ordered Ta0.5Nb0.5N (P-6m2) / MACE-MPA-0 (machine-learned potential) / Voigt–Reuss–Hill shear modulus: 174.5 GPa / isotropic Young's modulus in the Voigt–Reuss–Hill (VRH) scheme: 457.5 GPa / single-crystal elastic constant C11: 672.0 GPa / single-crystal elastic constant C12: 279.0 GPa / single-crystal elastic constant C13: 233.7 GPa / single-crystal elastic constant C33: 801.3 GPa
AuAgIn8 (C222) / MACE-MPA-0 (machine-learned potential) / Voigt–Reuss–Hill shear modulus: 4.79 GPa / isotropic Young's modulus in the Voigt–Reuss–Hill (VRH) scheme: 13.83 GPa / VRH Poisson's ratio: 0.442 / speed of sound (longitudinal, polycrystalline): 2.425 km/s / shear sound speed (polycrystalline): 0.780 km/s / elastic Debye temperature θD: 89.47 K
Ba2ZrPbO6 (P4/mmm) / PBE / Voigt–Reuss–Hill shear modulus: 74.88 GPa / isotropic Young's modulus in the Voigt–Reuss–Hill (VRH) scheme: 187.8 GPa / single-crystal elastic constant C11: 225.2 GPa / single-crystal elastic constant C12: 86.86 GPa / single-crystal elastic constant C13: 69.16 GPa
ScAlGa2O6 (Cm) / MACE-MPA-0 (machine-learned potential) / Voigt–Reuss–Hill shear modulus: 36.01 GPa / isotropic Young's modulus in the Voigt–Reuss–Hill (VRH) scheme: 99.27 GPa / VRH Poisson's ratio: 0.379 / speed of sound (longitudinal, polycrystalline): 6.216 km/s / shear sound speed (polycrystalline): 2.749 km/s / elastic Debye temperature θD: 419.0 K
ordered Zr0.5Ti0.5Si (Pmmm) / PET-OMAD-S (machine-learned potential) / Voigt–Reuss–Hill shear modulus: 48.95 GPa / isotropic Young's modulus in the Voigt–Reuss–Hill (VRH) scheme: 129.8 GPa / VRH Poisson's ratio: 0.326 / speed of sound (longitudinal, polycrystalline): 6.074 km/s / shear sound speed (polycrystalline): 3.087 km/s / elastic Debye temperature θD: 410.7 K
In2AlGaTe6 (P1) / MACE-MPA-0 (machine-learned potential) / Voigt–Reuss–Hill shear modulus: 12.73 GPa / isotropic Young's modulus in the Voigt–Reuss–Hill (VRH) scheme: 31.84 GPa / VRH Poisson's ratio: 0.251 / speed of sound (longitudinal, polycrystalline): 2.744 km/s / shear sound speed (polycrystalline): 1.582 km/s / elastic Debye temperature θD: 158.9 K
InLu3O6 (Pm) / SevenNet-0 (machine-learned potential) / Voigt–Reuss–Hill shear modulus: 49.13 GPa / isotropic Young's modulus in the Voigt–Reuss–Hill (VRH) scheme: 132.5 GPa / VRH Poisson's ratio: 0.348 / speed of sound (longitudinal, polycrystalline): 4.935 km/s / shear sound speed (polycrystalline): 2.383 km/s / elastic Debye temperature θD: 329.9 K
Hf3N4 (Fd-3m) / MACE-MPA-0 (machine-learned potential) / Voigt–Reuss–Hill shear modulus: 75.73 GPa / isotropic Young's modulus in the Voigt–Reuss–Hill (VRH) scheme: 201.8 GPa / single-crystal elastic constant C11: 277.7 GPa / single-crystal elastic constant C12: 161.5 GPa / single-crystal elastic constant C44: 90.42 GPa / VRH Poisson's ratio: 0.332